Computed values

[DFT-PBEsol] CoCu in P63/mmc, (10-10) surface, 4.3 Å film: magnetization M = 0.89 μB per atom
[DFT-PBE] (001)-oriented α-moly disilicide surface, 15.6 Å film: electronic DOS in a window of about ±0.2 eV centered on the Fermi energy = 0.227 states/eV per atom
[optB88-vdW] RuVO4 in No. 65: calculated bandgap = 0.00 eV
[GFN1-xTB (tight binding)] Zr3PtSe8, sheet (remark: doubtful: the cell and its end members may not have kept one structure): E_mix (reference: PtSe2 and ZrSe2 sheets of the same type) = -86.21 meV/atom
[DFT (LDA)] (110)-oriented CuCoAl2 surface in No. 123, 8.0 Å film: workfunction = 4.93 eV
[DFT-r2SCAN] ordered Mg0.5Zn0.5S0.5Se0.5 in No. 156: calculated widest DOS gap near the Fermi level EF = 2.631 eV, calculated gap between the highest occupied and lowest unoccupied levels = 2.631 eV
[DFT-PBEsol] ordered HgSe0.2Te0.8 in No. 8: atomic volume = 33.5 Å³ per atom
[DFT-PBEsol] ordered In0.4Ga0.4Al0.2P in No. 8, Vac_{P}^{0} defect (next to 1 Al, 2 Ga and 1 In), 30-atom cell: average displacement of first-nearest-neighbor atoms away from the defect site = -0.163 Å, maximum host-atom displacement = 0.830 Å